First-principles data

Formula & Case & Functional & Remark & Electron-impact total ionization cross section (TICS) at 8 eV [Å²] & Electron-impact total ionization cross section (TICS) at 10 eV [Å²] & Electron-impact total ionization cross section (TICS) at 12 eV [Å²] & Electron-impact total ionization cross section (TICS) at 15 eV [Å²] & Electron-impact total ionization cross section (TICS) at 20 eV [Å²] & Electron-impact total ionization cross section (TICS) at 30 eV [Å²] \\
\hline
gaseous SiF & name: fluorosilylidyne radical & binary-encounter-Bethe (BEB) theory on G0W0 levels//ωB97X-D3(BJ) & not checked against measurements & 0.0854 & 0.452 & 0.765 & 1.32 & 2.27 & 3.57 \\
gaseous La(allyl)3 & name: tris(allyl)lanthanum & binary-encounter-Bethe (BEB) theory on Hartree-Fock orbitals with an ωB97M-V threshold & not checked against measurements & 0.241 & 1.91 & 3.51 & 6.48 & 12.1 & 20.3 \\